First-principles data

PBEsol gives Mn₄CoCu₃Zn₈ intermetallic (space group #69) (remark: doubtful: the cell and its end members may not have kept one structure) an energy of mixing from MnCoZn2 and MnCuZn2 in the Pmmm structure of 25.82 meV/atom.